{"compound": "amorphous SiO2 with 4.1 OH per nm²", "system": "HfCl4 adsorbed on a full inhibitor layer of phenylphosphonic acid (bound by PhPO3H2 + OH* → PC6H6O3* + H2O; 3.4 per nm²), less one molecule per cell,, 1.45 nm² cell", "method": "transition-state theory on rev-vdW-DF2//r2SCAN+rVV10", "remark": "not checked against measurements; one patch of a glass that a learned potential made; the slab has a lower form; with estimated vibrations", "Arrhenius activation energy of molecular desorption (250 °C) [eV]": 1.66, "log10 of the rate constant of molecular desorption in s⁻¹ (150 °C)": -1.8, "log10 of the rate constant of molecular desorption in s⁻¹ (250 °C)": 2.0, "log10 of the rate constant of molecular desorption in s⁻¹ (350 °C)": 4.6}
{"compound": "pristine W(110)", "system": "H2O adsorbed on a full inhibitor layer of 1,3-dimethylimidazol-2-ylidene (bound by IMe → C5H7N2* + ½ H2; 3.4 per nm²), slab cell with a surface area of 1.48 nm²", "method": "transition-state theory on optB88-vdW//r2SCAN+rVV10", "remark": "r2SCAN+rVV10 missed its lab check on layers' densities and losses", "Arrhenius activation energy of molecular desorption (250 °C) [eV]": 0.28, "log10 of the rate constant of molecular desorption in s⁻¹ (150 °C)": 11.7, "log10 of the rate constant of molecular desorption in s⁻¹ (250 °C)": 12.3, "log10 of the rate constant of molecular desorption in s⁻¹ (350 °C)": 12.7, "log10 of the rate constant of molecular desorption in s⁻¹ (450 °C)": 13.0}
{"compound": "amorphous HfO2 with 6.7 F per nm²", "system": "tricarbonyl(trimethylenemethane)ruthenium adsorbed, 1.19 nm² cell", "method": "transition-state theory on r2SCAN+rVV10", "remark": "not checked against measurements; one patch of a glass that a learned potential made; the slab has a lower form", "Arrhenius activation energy of molecular desorption (250 °C) [eV]": 0.97, "log10 of the prefactor of molecular desorption in s⁻¹ (250 °C)": 17.7, "log10 of the rate constant of molecular desorption in s⁻¹ (150 °C)": 6.1, "log10 of the rate constant of molecular desorption in s⁻¹ (250 °C)": 8.4, "log10 of the rate constant of molecular desorption in s⁻¹ (350 °C)": 9.8, "log10 of the rate constant of molecular desorption in s⁻¹ (450 °C)": 10.9}
{"compound": "bare (100) face of TiN", "system": "bis(ethylcyclopentadienyl)ruthenium adsorbed on a full inhibitor layer of methanesulfonic acid (bound by MeSO3H → CH3SO3* + ½ H2; 5.6 per nm²), less one molecule per cell,, slab cell with a surface area of 1.78 nm²", "method": "transition-state theory on optB88-vdW//r2SCAN+rVV10", "remark": "not checked against measurements; with estimated vibrations", "Arrhenius activation energy of molecular desorption (250 °C) [eV]": 0.95, "log10 of the rate constant of molecular desorption in s⁻¹ (150 °C)": 6.9, "log10 of the rate constant of molecular desorption in s⁻¹ (250 °C)": 9.1, "log10 of the rate constant of molecular desorption in s⁻¹ (350 °C)": 10.6}
{"compound": "bare Ru(0001)", "system": "RuO4 adsorbed on a full inhibitor layer of butanoic acid (bound by nPrCOOH → C4H7O2* + ½ H2; 6.3 per nm²), less one molecule per cell,, 1.57 nm² cell", "method": "transition-state theory on optB88-vdW//r2SCAN+rVV10", "remark": "not checked against measurements; it binds more strongly between the inhibitors; the adsorbed precursor is ionized, so this holds only at about one per cell; with estimated vibrations", "Arrhenius activation energy of molecular desorption (250 °C) [eV]": 0.86, "log10 of the rate constant of molecular desorption in s⁻¹ (150 °C)": 5.1, "log10 of the rate constant of molecular desorption in s⁻¹ (250 °C)": 7.1, "log10 of the rate constant of molecular desorption in s⁻¹ (350 °C)": 8.4}